Computed values

Crystal & Symmetry & System & Method & Remark & Result \\
\hline
monoclinic ZrO$_{2}$ & No. 14 & manganese atom occupying a zirconium lattice site (MnZr), charge +2, spin 1/2, about C1 symmetry, nucleus: Mn with 6 O at 1.84 to 2.00 Å, part of the defect and with the most spin & r²SCAN on HSE06 geometries & transition-metal guests' couplings missed their lab check; the ground state is unsure; may be spin-contaminated; the orbital term is left out, and may be large & isotropic ⁵⁵Mn hyperfine coupling a -288 MHz; axial ⁵⁵Mn hyperfine coupling b (A∥ = a + 2b) 15.9 MHz \\
hydroxylated α-Al2O3(1-102), with 4.1 terminal OH and 4.1 bridging OH per nm² & - & reaction O-H* + TiCl4 → O-TiCl3* + HCl (first ligand exchange), 1.22 nm² cell & r²SCAN+rVV10 & other bonds change too & zero-point correction to the reaction energy (from the separated reactants to the separated products) -0.08 eV \\
wurtzite AlN & No. 186 & hydrogen interstitial paired with a lithium atom occupying an aluminum lattice site (H$_{\mathrm{i}}$–Li$_{\mathrm{Al}}$), charge +1, Cs symmetry, local vibrational mode: the only one, mainly a stretch of N-H & r2SCAN meta-GGA & the ground state's spin is unsure; the neighbours' giving way would lower it by roughly 1% & anharmonic fundamental wavenumber (along this mode alone) 3339 cm-1; anharmonic first-overtone wavenumber 6545 cm-1; anharmonic fundamental wavenumber (with D in place of H) 2459 cm-1; anharmonic H/D wavenumber ratio 1.358; anharmonic change of the wavenumber (from the harmonic one) -3.9 % \\
reaction Al(Cp)* → Al* + (Cp)* on Al/Cu-terminated η2-CuAl(001) (axes b < c < a) & - & - & RPBE//rev-vdW-DF2 & this method puts whole depositions too far uphill & reaction energy (each species adsorbed separately) -0.02 eV \\